Relaxed structures from a DFT study of Si on C's site near the interface of SiO2 on 4H-SiC(1-100)

They can include metastable forms and reference structures, such as a clean host or a free molecule. Learned potentials proposed many of the starting structures, and made any amorphous part.

A periodic cell (C159H8O138Si225), relaxed in HSE06:
530
Lattice="12.3112 10.0772 0 -12.3112 10.0772 0 -0.1149 0.7693 25.09" pbc="T T T"
Si -4.677 5.168 0.203
Si 4.532 5.286 0.198
C -4.54 7.074 0.204
C 7.769 7.074 0.212
C -7.701 7.198 0.171
C 1.496 7.188 0.247
C 4.611 7.199 0.173
H -9.273 10.036 0.187
H 3.042 10.033 0.185
Si -4.683 15.246 0.209
Si 4.535 15.362 0.192
Si 1.486 5.299 0.337
Si 1.486 15.374 0.329
C 1.495 17.264 0.254
Si -1.555 5.149 0.376
C -1.562 7.04 0.375
Si -1.558 15.228 0.372
C -1.564 17.119 0.382
Si 3.032 2.793 1.149
Si -9.25 7.77 1.143
Si -6.14 7.776 1.062
Si 3.061 7.769 1.143
Si 6.171 7.777 1.068
Si 3.034 12.868 1.139
C -3.155 14.624 1.147
C -6.235 14.66 1.073
C 6.083 14.66 1.066
Si -3.118 2.702 1.244
Si -0.009 2.654 1.179
C -3.151 4.547 1.15
C -0.003 4.542 1.198
C 3.039 4.686 1.208
Si -3.091 7.762 1.205
Si -0.025 7.765 1.192
Si 9.218 7.763 1.211
C -9.264 9.638 1.211
C -0.071 9.643 1.205
C 3.049 9.637 1.209
C -6.141 9.66 1.173
C -3.116 9.658 1.192
C 6.175 9.661 1.175
C 9.199 9.659 1.196
Si -0.012 12.73 1.168
Si -6.214 12.774 1.155
Si -3.123 12.779 1.239
Si 6.104 12.774 1.151
C -0.005 14.617 1.187
C 3.041 14.761 1.198
Si -0.026 17.843 1.196
C -0.07 19.722 1.211
Si -7.716 10.288 2.034
Si 1.504 10.278 2.05
Si 4.598 10.287 2.031
C -7.757 12.187 2.024
C 1.533 12.171 2.038
C 4.558 12.185 2.013
C -1.561 2.088 2.088
C 1.534 2.096 2.052
Si -10.807 10.28 2.057
Si -4.644 10.274 2.098
Si -1.585 10.269 2.103
Si 7.671 10.275 2.101
Si 10.729 10.271 2.11
C -4.676 12.17 2.077
C -1.565 12.163 2.078
C 7.64 12.17 2.078
Si -6.195 5.226 2.884
Si -3.123 5.221 2.931
Si 6.11 5.226 2.892
C -6.158 7.125 2.86
C 3.055 7.148 2.931
C 6.15 7.125 2.866
Si -3.13 15.298 2.926
C 3.056 17.225 2.928
Si -0.022 5.21 2.968
Si 3.047 5.262 2.97
C -3.099 7.116 2.955
C -0.021 7.11 2.952
Si -0.025 15.287 2.956
Si 3.048 15.338 2.958
C -3.102 17.194 2.959
C -0.023 17.187 2.953
Si -1.564 2.714 3.848
Si 1.515 2.719 3.835
C -4.661 4.604 3.81
C -1.576 4.601 3.836
C 4.585 4.612 3.826
Si -4.644 7.745 3.814
Si -1.561 7.741 3.841
Si 7.665 7.746 3.819
Si -7.705 7.763 3.787
Si 1.515 7.757 3.834
Si 4.604 7.762 3.793
C -10.809 9.647 3.832
C -4.643 9.633 3.85
C 1.501 9.644 3.826
C -7.716 9.652 3.813
C 4.598 9.65 3.81
Si -7.74 12.798 3.814
Si -4.66 12.793 3.834
Si -1.57 12.79 3.836
Si 1.514 12.794 3.817
Si 4.575 12.797 3.8
Si 7.657 12.793 3.835
C -4.666 14.681 3.809
C -1.582 14.678 3.82
C 1.513 14.683 3.846
C 4.59 14.688 3.809
Si -1.562 17.82 3.842
Si 1.514 17.836 3.83
C 1.515 4.608 3.866
C -1.575 9.629 3.856
C 7.672 9.633 3.854
C 10.739 9.631 3.863
Si -0.03 0.198 4.73
C -0.028 2.096 4.726
Si -9.263 10.276 4.707
Si -6.187 10.276 4.71
Si -3.109 10.269 4.732
Si -0.033 10.272 4.719
Si 3.048 10.273 4.697
Si 6.127 10.275 4.708
Si 9.206 10.271 4.738
C -9.267 12.173 4.718
C -6.198 12.169 4.697
C -3.112 12.167 4.716
C -0.031 12.169 4.705
C 3.045 12.168 4.694
C 6.116 12.168 4.688
C 9.204 12.168 4.723
Si -4.647 5.238 5.59
Si -1.567 5.237 5.616
Si 1.508 5.24 5.642
Si 4.584 5.241 5.604
C -7.715 7.137 5.572
C -4.644 7.129 5.588
C -1.566 7.126 5.613
C 1.509 7.134 5.618
C 4.593 7.137 5.582
C 7.664 7.13 5.593
Si -4.654 15.316 5.588
Si -1.577 15.315 5.595
Si 1.503 15.317 5.616
Si 4.589 15.318 5.582
C -1.568 17.205 5.611
C 1.508 17.211 5.609
Si -3.101 2.718 6.495
Si -0.036 2.722 6.5
Si 3.038 2.723 6.492
C -3.102 4.607 6.491
C -0.036 4.611 6.533
C 3.048 4.615 6.533
Si -9.257 7.756 6.48
Si -6.179 7.758 6.467
Si -3.107 7.755 6.487
Si -0.036 7.755 6.504
Si 3.054 7.758 6.492
Si 6.13 7.76 6.474
Si 9.204 7.757 6.488
C -9.27 9.647 6.483
C -6.183 9.645 6.477
C -3.105 9.643 6.497
C -0.039 9.643 6.49
C 3.042 9.647 6.474
C 6.13 9.646 6.477
C 9.211 9.645 6.504
Si -6.189 12.794 6.463
Si -3.108 12.796 6.487
Si -0.043 12.799 6.473
Si 3.039 12.799 6.458
Si 6.126 12.795 6.45
C -6.189 14.682 6.469
C -3.109 14.685 6.479
C -0.048 14.687 6.493
C 3.05 14.688 6.488
C 6.122 14.681 6.458
Si -0.035 17.834 6.501
C -0.034 19.723 6.5
Si 4.586 10.282 7.339
C -7.723 12.171 7.335
C 1.489 12.176 7.336
C 4.586 12.173 7.306
C 7.662 12.17 7.346
C -1.564 2.104 7.406
C 1.489 2.102 7.378
Si -10.811 10.279 7.38
Si -7.724 10.273 7.352
Si -4.645 10.276 7.365
Si -1.571 10.281 7.383
Si 1.497 10.285 7.357
Si 7.669 10.278 7.367
Si 10.747 10.282 7.397
C -4.651 12.17 7.351
C -1.568 12.179 7.385
C -6.167 7.124 8.23
C 6.136 7.135 8.243
Si -6.185 15.318 8.232
Si 6.124 15.314 8.221
Si -3.097 5.241 8.271
Si -0.039 5.242 8.326
Si 3.054 5.251 8.332
C -3.106 7.132 8.26
C -0.048 7.135 8.29
C 3.051 7.146 8.287
Si -3.105 15.32 8.256
Si -0.06 15.317 8.274
Si 3.048 15.314 8.271
C -3.108 17.213 8.26
C -0.049 17.206 8.279
C 3.054 17.205 8.261
C -4.655 4.606 9.086
Si -7.69 7.732 9.124
Si -4.642 7.759 9.14
Si 1.489 7.784 9.146
Si 4.619 7.776 9.136
Si 7.669 7.764 9.144
C -10.828 9.626 9.149
C -7.713 9.609 9.105
C -4.639 9.644 9.133
C 7.675 9.649 9.138
C 1.482 9.667 9.131
C 4.587 9.653 9.102
Si -7.721 12.794 9.092
Si -4.655 12.798 9.119
Si 1.473 12.801 9.099
Si 4.591 12.804 9.052
Si 7.662 12.799 9.111
C -4.65 14.687 9.096
C 1.48 14.685 9.136
C 4.607 14.687 9.146
Si 1.5 17.822 9.143
Si -1.562 2.727 9.198
Si 1.482 2.714 9.158
C -1.58 4.621 9.244
C 1.508 4.614 9.249
C 4.621 4.617 9.178
Si -1.596 7.764 9.177
C -1.573 9.654 9.157
C 10.749 9.652 9.172
Si -1.573 12.809 9.169
C -1.592 14.698 9.206
Si -1.589 17.839 9.172
C -9.265 12.073 9.868
C 3.043 12.163 9.867
C 6.103 12.167 9.933
Si -9.255 10.191 9.979
Si -6.191 10.267 9.984
Si -3.11 10.29 10.034
Si 3.043 10.279 9.966
Si 6.122 10.288 9.976
Si 9.211 10.289 10.04
C -6.206 12.153 9.957
C -3.123 12.173 10.011
C 9.188 12.171 10.017
C -0.024 2.113 10.13
Si -0.05 10.305 10.052
C -0.028 12.204 10.079
Si -0.032 20.354 10.088
Si -4.673 5.242 10.829
Si -4.622 15.32 10.846
C -7.65 7.113 10.901
C -4.637 7.136 10.918
C 7.675 7.149 10.923
C 1.46 7.213 10.929
C 4.671 7.198 10.926
Si 1.473 15.324 10.906
C 1.504 17.205 10.919
Si 1.369 5.338 11.037
Si 4.814 5.312 10.962
C -1.629 7.169 10.984
Si -1.597 15.349 11.015
Si 4.644 15.307 10.953
C -1.616 17.235 10.97
Si -1.624 5.274 11.061
Si -9.295 12.552 11.599
Si 3.027 12.812 11.561
Si 3.072 7.79 11.726
C 3.038 9.649 11.735
C -6.173 9.657 11.739
C 6.129 9.715 11.746
Si -6.258 12.744 11.716
Si 6.057 12.768 11.681
C 3.034 14.688 11.715
Si 3.105 17.762 11.747
C -3.218 4.572 11.783
Si -6.143 7.795 11.803
Si -0.086 7.833 11.789
Si 6.178 7.851 11.817
C -9.245 9.544 11.766
C -3.11 9.712 11.823
C -0.07 9.684 11.843
C 9.211 9.709 11.829
Si -3.114 12.78 11.782
Si 9.197 12.771 11.79
C 6.195 14.637 11.828
C -3.171 14.659 11.804
Si -0.052 17.832 11.789
Si -3.143 17.913 11.848
Si -3.162 7.837 11.866
Si -0.034 12.863 11.889
C -6.023 14.623 11.851
C -0.054 14.749 11.92
C -0.045 19.683 11.87
Si -0.024 2.746 11.962
C -0.105 4.68 12.041
Si 3.149 4.633 12.227
C 4.497 12.198 12.54
Si 1.516 10.305 12.61
Si 4.563 10.317 12.605
C -7.788 12.055 12.593
C -4.711 12.197 12.627
C 1.596 12.191 12.587
C 7.586 12.213 12.617
C 1.559 1.935 12.685
C -1.599 2.082 12.725
Si -10.765 10.135 12.689
Si -7.715 10.203 12.653
Si -4.681 10.332 12.658
Si 7.638 10.353 12.655
C -1.587 12.199 12.694
Si -1.587 10.336 12.775
Si 10.752 10.284 12.8
O -3.642 4.95 13.133
O -3.6 15.017 13.167
O 3.296 17.008 13.205
O -0.176 7.195 13.301
O 3.201 7.243 13.251
O -0.108 17.186 13.294
O -5.954 7.487 13.43
O 6.39 7.518 13.438
Si 2.992 15.423 13.423
O -3.376 7.578 13.495
Si -5.153 14.522 13.528
Si 7.127 14.528 13.488
O -3.333 17.653 13.475
Si 0.076 15.601 13.616
H -1.673 2.472 13.749
Si 0.052 5.625 13.702
H -1.655 12.597 13.715
O 3.739 4.408 13.774
O 2.096 12.646 13.875
O -4.992 12.907 13.866
O 7.288 12.92 13.853
O 2.07 2.394 13.966
H -7.694 9.69 14.039
H 4.574 9.848 14.005
Si -8.623 12.87 14.028
Si 3.736 12.87 14.07
O -10.568 9.53 14.178
O -4.743 9.72 14.17
O 7.608 9.739 14.167
O 1.527 9.905 14.171
O 1.567 15.354 14.156
Si -4.702 8.094 14.317
Si 7.666 8.112 14.297
O 3.979 14.482 14.315
O 1.52 5.671 14.408
O 10.836 9.808 14.374
O -1.584 9.898 14.355
Si 2.541 6.918 14.699
O -5.73 5.119 14.812
O -0.928 5.137 14.887
O -5.807 15.123 14.866
O -0.864 15.219 14.877
Si 1.6 8.911 15.445
O 4.181 12.095 15.38
O -8.054 12.403 15.425
Si 1.787 18.956 15.647
O 3.73 6.505 15.698
O 2.789 17.673 15.781
O -4.751 7.811 15.91
O 7.685 7.801 15.874
O 0.092 8.581 15.947
Si -1.259 9.468 15.885
Si -1.102 19.458 15.902
O 0.248 18.551 15.979
Si -0.888 4.677 16.439
Si -0.753 14.765 16.427
Si 6.146 15.107 16.359
O -1.194 3.09 16.476
O -1.191 13.209 16.482
Si -5.811 14.992 16.484
O -2.47 8.682 16.567
O 2.441 9.754 16.555
O 5.065 16.303 16.56
O -2.333 18.726 16.628
O -9.948 10.015 16.663
O -0.955 10.713 16.846
O 11.564 10.671 16.793
Si -8.317 7.383 16.863
Si 4.348 12.686 16.868
Si -7.955 12.898 16.946
O 5.626 13.659 16.873
O -4.263 14.892 16.868
Si 4.454 7.064 17.02
O 4.763 8.673 16.982
O 0.58 4.893 17.144
O -4.783 5.152 17.136
O -7.647 8.876 17.061
O -6.559 13.683 17.081
O 0.747 14.877 17.054
O -2.069 5.424 17.236
O 5.799 6.201 17.174
Si -3.896 8.323 17.227
Si 8.515 8.271 17.213
O 3.148 3.849 17.269
O 3.145 13.671 17.277
O -1.768 15.565 17.391
Si -0.504 2.006 17.46
Si 3.732 9.831 17.528
Si -0.6 12.104 17.5
O 1.06 2.385 17.648
Si -8.649 10.049 17.64
O 4.402 11.303 17.712
O 0.987 12.355 17.706
O -8.005 11.523 17.799
Si 1.65 3.882 17.868
Si 1.672 13.819 17.874
Si -3.493 5.482 18.003
O 7.787 9.531 17.983
O -4.588 9.6 17.999
Si -3.269 15.482 17.983
O -3.685 17.054 18.221
O 3.415 6.866 18.255
O -3.707 7.089 18.298
O 3.262 17.107 18.268
O -1.134 2.126 18.934
O 3.251 9.406 19.012
O -1.223 12.282 18.971
O -9.08 9.561 19.124
O -3.475 4.327 19.157
O -3.389 14.415 19.209
O 1.804 4.261 19.424
O 1.823 14.265 19.414
Si 3.373 7.878 19.528
Si 8.021 10.148 19.503
Si -4.302 10.176 19.523
Si -8.958 8 19.562
O -2.727 9.768 19.625
O 9.598 9.758 19.633
O -4.42 11.837 19.81
O 7.884 11.814 19.78
O 4.818 7.719 20.21
O -7.486 7.766 20.17
O -0.615 8.136 20.349
Si 8.546 13.285 20.318
O 2.072 7.556 20.397
Si -3.741 13.292 20.355
O -0.609 18.212 20.369
Si -0.999 2.136 20.543
O -5.288 9.29 20.512
O 7.015 9.274 20.482
O 2.096 17.735 20.486
Si -1.015 12.231 20.574
Si -1.634 9.355 20.74
Si -1.631 19.427 20.759
Si 1.204 4.311 20.918
Si 1.226 14.377 20.905
O -0.763 10.695 21.03
O 0.454 15.805 21.04
O -2.4 2.751 21.055
O 0.197 3.062 21.097
O 0.397 5.716 21.079
Si 0.62 7.323 21.059
Si -6.199 8.045 21.097
Si 6.118 8.038 21.104
O 11.542 10.693 21.058
O -2.408 12.817 21.143
O 0.19 13.153 21.113
Si 0.635 17.416 21.081
O -5.386 6.647 21.269
O 6.942 6.652 21.282
O -4.518 14.232 21.467
O 7.799 14.224 21.457
O 2.443 4.139 21.98
O -2.617 8.955 21.95
O 9.682 8.952 21.957
O 2.459 14.208 21.973
Si -4.505 5.62 22.18
Si -4.5 15.699 22.193
O -3.072 6.412 22.361
O -3.066 16.485 22.381
O 0.666 7.9 22.554
O -6.825 8.329 22.552
O 5.505 8.345 22.56
O 0.636 17.96 22.591
Si -2.928 7.877 23.077
O -9.374 8.979 23.141
O 2.947 8.983 23.136
Si -2.933 17.954 23.088
Si 2.747 4.511 23.523
Si 2.755 14.587 23.516
Si -7.836 8.932 23.632
Si 4.483 8.937 23.635
O -4.982 5.452 23.733
Si 1.415 8.794 23.651
O -11.55 10.299 23.702
O 0.76 10.298 23.696
O -4.99 15.531 23.741
Si 1.407 18.869 23.661
O 4.093 5.424 23.782
O -7.335 10.493 23.75
O 4.977 10.499 23.756
O 4.102 15.5 23.776
O 1.461 5.422 23.933
O -4.297 8.233 23.92
O 8.008 8.231 23.928
O -1.818 10.949 23.91
O -4.663 10.985 23.881
O 7.654 10.984 23.883
O 10.498 10.954 23.914
O 1.469 15.498 23.924
H -1.616 5.496 24.057
O -1.653 8.103 24.058
H -1.621 15.579 24.053
O -1.661 18.193 24.067
Si -0.325 1.041 24.585
O 2.863 3.268 24.596
Si -0.328 11.115 24.579
Si -6.138 11.2 24.572
Si 6.18 11.201 24.574
Si -3.24 11.291 24.618
Si 9.076 11.292 24.624
O 2.869 13.342 24.587
O -0.086 2.657 24.791
O -0.09 12.731 24.781
O -6.357 12.806 24.767
O 5.966 12.808 24.764
O -3.229 12.91 24.829
O 9.089 12.911 24.834
